Computed values

[optB88-vdW//r2SCAN+rVV10] bare Ru(0001), reaction CoCp2 → Co(C5H5)* + C5H5* (CoCp2 = bis(cyclopentadienyl)cobalt) at a full inhibitor layer of bis(dimethylamino)dimethylsilane (bound by SiMe2(NMe2)2 → SiC6H17N2* + ½ H2; 1.9 per nm²), 1.57 nm² cell (remark: not checked against measurements; from a constrained structure, not a true saddle; the inhibitors move aside, over an unknown barrier): E_TS − E(separated reactants) = 0.40 eV, transition-state energy relative to the adsorbed state = 1.25 eV, inhibitor-induced shift in transition-state energy (inhibited minus uninhibited surface, each at its best site) = 1.38 eV
[optB88-vdW//r2SCAN+rVV10] amorphous HfO2 with 6.7 OH per nm², reaction O-[C3H9Si]* + HfCpCl3 → O-Hf(C5H5)Cl2* + [C3H9Si]Cl (HfCpCl3 = trichloro(cyclopentadienyl)hafnium) at a full inhibitor layer of (dimethylamino)trimethylsilane (bound by SiMe3(NMe2) + H* → SiC3H9* + C2H7N; 2.5 per nm²), 1.19 nm² cell (remark: not checked against measurements; one patch of a glass that a learned potential made): E_TS − E(separated reactants) = 1.48 eV, transition-state energy relative to the adsorbed state = 2.42 eV, reaction energy with the products still adsorbed, referenced to the separated reactants = -0.66 eV, ΔE_r for non-interacting reactants going to non-interacting products = 0.07 eV
[optB88-vdW//r2SCAN+rVV10] clean tungsten (110) surface, reaction Hf(NMe2)4 → Hf(NMe2)3* + NMe2* (Hf(NMe2)4 = tetrakis(dimethylamido)hafnium) at a full inhibitor layer of pinacolborane (bound by HBpin → BC6H12O2* + ½ H2; 2.7 per nm²), 1.48 nm² cell (remark: not checked against measurements; from a constrained structure, not a true saddle; the inhibitors move aside, over an unknown barrier): E_TS − E(separated reactants) = 4.14 eV, transition-state energy relative to the adsorbed state = 5.12 eV, inhibitor-induced shift in transition-state energy (inhibited minus uninhibited surface, each at its best site) = 7.11 eV
[r2SCAN+rVV10] pristine TiN(100), reaction Mo(cht)(CO)3 → C10H7MoO3* + H* (by C-H scission, on the surface's metal atoms; Mo(cht)(CO)3 = tricarbonyl(cycloheptatriene)molybdenum) at a full inhibitor layer of trimethoxy(propyl)silane (bound by Si(nPr)(OMe)3 → SiC5H13O2* + CH3O*; 1.7 per nm²), 1.78 nm² cell (remark: not checked against measurements; an unconfirmed saddle): E_TS − E(separated reactants) = 0.92 eV, transition-state energy relative to the adsorbed state = 2.00 eV, inhibitor-induced shift in transition-state energy (inhibited minus uninhibited surface, each at its best site) = 1.63 eV
[r2SCAN+rVV10] clean copper (111) surface, reaction Co(CO)3(NO) → Co(CO)3* + NO* at a full inhibitor layer of aniline (bound by aniline → C6H6N* + ½ H2; 5.4 per nm²), 1.48 nm² cell (remark: not checked against measurements; a structure isn't fully relaxed; a surface atom is drawn up, over an unknown barrier; from a constrained structure, not a true saddle): E_TS − E(separated reactants) = 5.38 eV, transition-state energy relative to the adsorbed state = 5.67 eV, inhibitor-induced shift in transition-state energy (inhibited minus uninhibited surface, each at its best site) = 6.14 eV
[rev-vdW-DF2//r2SCAN+rVV10] a-SiO2 slab with 4.1 surface OH per nm², reaction O-[C3H9Si]* + Cu(dmap)2 → O-Cu(dmap)* + [C3H9Si]dmap (Cu(dmap)2 = bis(1-dimethylamino-2-propoxo)copper) at a full inhibitor layer of (dimethylamino)trimethylsilane (bound by SiMe3(NMe2) + H* → SiC3H9* + C2H7N; 2.8 per nm²), less one molecule per cell,, 1.45 nm² cell (remark: not checked against measurements; an unconfirmed saddle; one patch of a glass that a learned potential made; the slab has a lower form): E_TS − E(separated reactants) = 1.26 eV, transition-state energy relative to the adsorbed state = 2.23 eV